Computed values

Q: What does r2SCAN give for a (010) slab of M-type TaLuO4 (top layer 2 O, then Lu)?
A: The perpendicular relaxation of the outermost oxygen atoms away from the slab's central plane is -0.02 Å.

Q: What does r2SCAN give for a (0001) slab of Zn2CaP2 (#164) (top layer Zn, then P)?
A: The perpendicular relaxation of the outermost zinc atoms away from the slab's central plane is -0.24 Å.

Q: What does r2SCAN give for a (001) slab of α-Na3PS4 (top layer 2 S, then Na)?
A: The perpendicular relaxation of the outermost sulfur atoms away from the slab's central plane is 0.10 Å.

Task: estimate the r2SCAN result for a (100) slab of tetragonal tungsten bronze Ta5Ba3O15 (top layer TaO (out of TaO2), then O (out of TaO2), Ba, O, O, TaO, O, O, BaTaO, O, O, TaO, O, O, Ba and TaO2).
Answer: perpendicular relaxation of the outermost tantalum atoms away from the slab's central plane -0.35 Å and perpendicular relaxation of the outermost oxygen atoms away from the slab's central plane -0.07 Å

Q: What does r2SCAN give for a (010) slab of GaMg2Ca (#63) (top layer Ca, then 2 Mg)?
A: The perpendicular relaxation of the outermost calcium atoms away from the slab's central plane is -0.16 Å.

Task: estimate the r2SCAN+U result for a (011) slab of Fe2GeO5 (#2) (top layer O, then O and Fe).
Answer: perpendicular relaxation of the outermost oxygen atoms away from the slab's central plane -0.12 Å

Task: estimate the r2SCAN result for a (112) slab of In4AuEu (#63) (top layer In, then Au).
Answer: perpendicular relaxation of the outermost indium atoms away from the slab's central plane 0.12 Å

Q: What does r2SCAN give for a (10-14) slab of Gd2CCl (#166) (top layer Gd, then CCl)?
A: The perpendicular relaxation of the outermost gadolinium atoms away from the slab's central plane is -0.03 Å.

Task: estimate the r2SCAN result for a (111) slab of InNi3N (#221) (top layer a half layer of N, then Ni3In).
Answer: perpendicular relaxation of the outermost nitrogen atoms away from the slab's central plane -0.35 Å

Task: estimate the r2SCAN+rVV10 result for a (100) slab of PtK2Br4 (#123) (top layer a half layer of K, then 2 Br).
Answer: perpendicular relaxation of the outermost potassium atoms away from the slab's central plane -0.63 Å

Task: estimate the r2SCAN result for a (112) slab of WYN2 (#62) (top layer N, then N and YW).
Answer: perpendicular relaxation of the outermost nitrogen atoms away from the slab's central plane -0.25 Å

Task: estimate the r2SCAN result for the (110) surface of chalcopyrite MgSiAs2 (I-42d) (ending in As over MgSi).
Answer: perpendicular relaxation of the outermost arsenic atoms away from the slab's central plane 0.29 Å

Task: estimate the r2SCAN result for a (021) slab of Ca3SiN3F (#15) (top layer a half layer of Ca2N2, then Ca).
Answer: perpendicular relaxation of the outermost nitrogen atoms away from the slab's central plane -0.01 Å and perpendicular relaxation of the outermost calcium atoms away from the slab's central plane -0.01 Å

Q: What does r2SCAN give for a (010) slab of Fe2Ba2N3 (#64) (top layer a half layer of N, then Ba)?
A: The perpendicular relaxation of the outermost nitrogen atoms away from the slab's central plane is -0.31 Å.

Q: What does r2SCAN give for a (010) slab of Ir8Fe3 (#12) (top layer Ir8Fe3, then Ir8Fe3)?
A: The perpendicular relaxation of the outermost iridium atoms away from the slab's central plane is -0.09 Å and the perpendicular relaxation of the outermost iron atoms away from the slab's central plane is -0.03 Å.

Q: What does r2SCAN give for a (101) slab of Al2Zr3 (#136) (top layer Al, then Zr)?
A: The perpendicular relaxation of the outermost aluminum atoms away from the slab's central plane is 0.04 Å.

Task: estimate the r2SCAN result for a (010) slab of In4Mg7Ba3 (#12) (top layer In4Mg7Ba3, then In4Mg7Ba3).
Answer: perpendicular relaxation of the outermost indium atoms away from the slab's central plane 0.05 Å

Task: estimate the r2SCAN result for a (110) slab of Cu7Mn (#225) (top layer a half layer of Cu, then MnCu3).
Answer: perpendicular relaxation of the outermost copper atoms away from the slab's central plane -0.21 Å

Q: What does r2SCAN+U+rVV10 give for a (001) slab of CoRb2Cl4 (#62) (top layer Rb, then 2 Cl, pattern: 1 of 2 that end so)?
A: The perpendicular relaxation of the outermost rubidium atoms away from the slab's central plane is -0.08 Å.

Task: estimate the r2SCAN+rVV10 result for a (001) slab of C20H28N4NiO14 (#2) (top layer H, then H (out of CHO), HN (out of H2N), H (out of H2N), C, CO (out of CHO), H, H and C).
Answer: perpendicular relaxation of the outermost hydrogen atoms away from the slab's central plane -0.11 Å

Task: estimate the r2SCAN result for the (110) surface of PrO (Fm-3m) (ending in PrO over PrO).
Answer: perpendicular relaxation of the outermost praseodymium atoms away from the slab's central plane 0.08 Å and perpendicular relaxation of the outermost oxygen atoms away from the slab's central plane -0.22 Å

Task: estimate the r2SCAN+rVV10 result for a (110) slab of LiNO3·3H2O (#63) (top layer a half layer of Li, then 2 O).
Answer: perpendicular relaxation of the outermost lithium atoms away from the slab's central plane -1.61 Å

Task: estimate the r2SCAN result for a (210) slab of PtScP (#62) (top layer P, then Sc).
Answer: perpendicular relaxation of the outermost phosphorus atoms away from the slab's central plane 0.07 Å

Q: What does r2SCAN give for the (11-20) surface of La3MnGaS7 (P63) (ending in La over LaS2)?
A: The perpendicular relaxation of the outermost lanthanum atoms away from the slab's central plane is -0.40 Å.

Task: estimate the r2SCAN result for the (011) surface of KLi2BO3 (Pnma) (ending in K over Li and O).
Answer: perpendicular relaxation of the outermost potassium atoms away from the slab's central plane -0.85 Å

Task: estimate the r2SCAN result for a (001) slab of WLu2O6 (#13) (top layer a half layer of Lu, then 2 O).
Answer: perpendicular relaxation of the outermost lutetium atoms away from the slab's central plane -0.23 Å

Task: estimate the r2SCAN result for a (111) slab of B2 TlSm (top layer a half layer of Tl, then Sm).
Answer: perpendicular relaxation of the outermost thallium atoms away from the slab's central plane -0.20 Å

Task: estimate the r2SCAN result for a (100) slab of Pd4BaB (#62) (top layer Ba, then 2 Pd).
Answer: perpendicular relaxation of the outermost barium atoms away from the slab's central plane 0.19 Å

Q: What does r2SCAN give for a (100) slab of Zn3Ce (#62) (top layer Zn, then Zn and CeZn)?
A: The perpendicular relaxation of the outermost zinc atoms away from the slab's central plane is -0.15 Å.

Q: What does r2SCAN give for the (110) surface of rock-salt BaO (Fm-3m) (ending in BaO over BaO)?
A: The perpendicular relaxation of the outermost barium atoms away from the slab's central plane is -0.03 Å and the perpendicular relaxation of the outermost oxygen atoms away from the slab's central plane is -0.30 Å.

Task: estimate the r2SCAN result for a (010) slab of monoclinic Ti3Bi4O12 (top layer O, then 3 O).
Answer: perpendicular relaxation of the outermost oxygen atoms away from the slab's central plane 0.02 Å

Task: estimate the r2SCAN result for a (001) slab of V2P5O16 (#13) (top layer O, then PO).
Answer: perpendicular relaxation of the outermost oxygen atoms away from the slab's central plane 0.12 Å